Simulation summary

Crystal  System  Method  Remark  Result
amorphous In-Ga-Zn oxide (In:Ga:Zn = 1:3:6)  O atom (bonded to 1 Ga and 2 Zn at 1.82 to 1.97 Å), defect-free, quenched sample 6  DFT (r2SCAN)  such values missed their lab check; a learned potential made the glass; the sign means little, as η is near 1  electric quadrupole coupling constant C_Q of the O-17 nucleus -4.59 MHz; ηQ 0.90
Ti at the coincidence-site interface formed by Ir(111) and wurtzite-type AlN(000-1) with N termination  site of lowest segregation energy, one solute atom per 0.77 nm², near-coincidence match of 4:3 surface cells, in-plane rotation 30°, misfit accommodated by straining AlN 1% and 1%  DFT (r2SCAN)  an idealized interface, with no sites tried inside the AlN  nearest Ir neighbor distance of the Ti solute 2.58 angstrom; nearest Al neighbor distance of the Ti solute 2.67 angstrom; nearest N neighbor distance of the Ti solute 2.70 angstrom; net atomic charge of the Ti solute (Bader) 1.63 e; V_Vor(Ti solute) 13.9 Å3
AlH(CH3)* fragmentation step giving AlH* + CH3* on a RuAl(110) slab with an Al/Ru mixed termination  -  rev-vdW-DF2  this method puts whole depositions too far uphill  ΔE_rxn (species adsorbed separately) 0.65 eV
B-site Ru substitutional in a freestanding hexagonal BN sheet  -  hybrid DFT (HSE06)  such sites, shapes and spins missed their lab check  μ_spin, net, at charge +1 2 μ_B; nearest-neighbour Ru–N distance in charge state +1 1.85 angstrom; net Bader charge of Ru in the +1 charge state 1.31 e; μ_spin, net, at charge 0 1 μ_B; nearest-neighbour Ru–N distance in charge state 0 1.89 angstrom; net Bader charge of Ru in the 0 charge state 1.10 e
Zn_5 on NH-terminated TiN(111), NH filling every site of the next N layer  not reacted with the substrate  r2SCAN+rVV10  this method missed its lab check; an idealized termination  energy of the heaped or upright form relative to the flat-lying form -0.91 eV
gaseous Mg(OEt)  name: ethoxomagnesium  binary-encounter-Bethe (BEB) theory on G0W0 levels//ωB97X-D3(BJ)  not checked against measurements  Maxwell-averaged electron ionisation rate coefficient ⟨σv⟩ at Te = 2 eV 8.7e-16 m³/s; Maxwell-averaged electron ionisation rate coefficient ⟨σv⟩ at Te = 3 eV 4.8e-15 m³/s; Maxwell-averaged electron ionisation rate coefficient ⟨σv⟩ at Te = 5 eV 2.3e-14 m³/s; Maxwell-averaged electron ionisation rate coefficient ⟨σv⟩ at Te = 10 eV 9.6e-14 m³/s
OSG (SiCOH) with a Si-CH2-Si to Si-O-Si ratio of 1:3 (Si32C16O48H32 cell)  reaction Si-C + HBr → Si-Br + H-C of one molecule with one Si-C bond, for one 1.87 Å Si–C bond selected for low product energy, attacked Si coordinated by 2 O and 2 C, leaving C by 2 H and 2 Si, at 103°, 114° and 116° to the breaking bond  transition-state theory on r2SCAN+rVV10  not checked against measurements; the glass is a bond-switching model; other bonds change too; no tunnelling or back reaction  common logarithm of the preexponential factor A in s⁻¹ (T = 25 °C, zero-point contribution included) 11.7; log₁₀ k (k in s⁻¹, from the reactant complex, 400 °C) -13.0; log10(r/s⁻¹) for the per-bond rate r at 400 °C and an equilibrium gas pressure of 1 bar -17.3; common logarithm of the preexponential factor A in s⁻¹ (T = 400 °C, zero-point contribution included) 11.9; log₁₀ k (k in s⁻¹, from the reactant complex, 900 °C) -2.3; log10(r/s⁻¹) for the per-bond rate r at 900 °C and an equilibrium gas pressure of 1 bar -7.6
pristine Ta(110)  C atom (in C5H5; bonded to H and 2 C, and to 2 Ta of the surface; one of 4 alike) of the adsorbed product of the step RuCp2 → Ru(C5H5)* + C5H5*, coverage 0.81 × 10¹⁴ cm⁻²  PBEsol ΔSCF on r2SCAN+rVV10 geometries  its lab check passed, but had no case like this; the product may have lower forms  BE(C 1s) relative to the Fermi edge with single-line experimental calibration 284.25 eV
aqueous-phase ring-opening Si–O cleavage by H3PO4 at the SiF2-O linkage of SiF2O(SiH2O) (a cluster model of strained SiO2)  3 additional explicit water molecules, 1 M etchant, associative mechanism  r2SCAN-D4/SMD//B3LYP-D4  this method missed its lab check  Gibbs free energy of the fourth intermediate (adduct) relative to the separated reactants at 25 °C -25.7 kJ mol⁻¹; Gibbs free energy of the fifth transition state (Si–O bond cleavage) relative to the separated reactants at 25 °C -20.4 kJ mol⁻¹; ΔG(separated reactants → product complex) at 25 °C -105.5 kJ mol⁻¹
adsorbed CH3CH2CH on the Mo–Si-terminated t-MoSi2(110) surface (t = tetragonal)  -  rev-vdW-DF2  -  shortest adsorbate-to-substrate C–Si bond distance 1.94 angstrom; shortest adsorbate-to-substrate C–Mo bond distance 2.43 angstrom; shortest adsorbate-to-substrate H–Mo bond distance 1.95 angstrom; r_max(C–H), adsorbate-internal bonds 1.20 angstrom; internal C-C bond length of the adsorbate 1.53 angstrom
O dangling bond (backed by one Al and one H) near the interface of amorphous Al2O3 on monolayer WSe2  0.9 Å into the amorphous Al2O3 from interface 2, total charge 0, reaction: O-H + H′2 → O-H′ + HH′  r2SCAN+rVV10  one path at one site in one model; an end point may not be fully relaxed; not checked against measurements  forward activation energy 1.57 eV; activation energy for the reverse reaction, Ea,r 1.57 eV; reaction energy, ΔE 0.00 eV
wurtzite AlN  Al-site Zn neighboring Al-site Hf (Zn_{Al}–Hf_{Al}), ground-state structure at each charge state q  hybrid DFT (HSE06)  not checked against measurements  relaxation volume in charge state -1 with the Fermi level at the valence band maximum 13.3 Å3; Ω_rel for q = -1 with EF at the conduction-band minimum 6.3 Å3; change in formation energy per unit tensile biaxial strain in the (001) plane for charge state -1 with the Fermi level at the valence band maximum -401 meV/%; strain sensitivity of the defect formation energy under [100] uniaxial tensile stress, signed minimum over orientations (q = -1, Fermi level at VBM) -143 meV/%; max. dE_f/dε over orientations (uniaxial stress ∥ [100], tensile ε > 0, q = -1, EF = E_VBM) -141 meV/%